Computed values

formula & symmetry & functional & shear modulus μ [GPa] & E [GPa] \\
\hline
L21 Cu2InZr & - & r2SCAN & 56 & 147 \\
BiCdMg14 & No. 187 & r2SCAN & 19 & 49 \\
La3STe2 & No. 164 & PBEsol & 30 & 79 \\
AuC3Hf2Zr2 & No. 194 & r2SCAN & 92 & 239 \\
N4Sc3Ti & No. 221 & r2SCAN & 183 & 435 \\
F7LiO5V4 & No. 1 & r2SCAN+U & 55 & 127 \\
AgLi2PS4 & No. 31 & r2SCAN & 15 & 41 \\
Cd5SeS4 & R3m & r2SCAN+rVV10 & 16 & 43 \\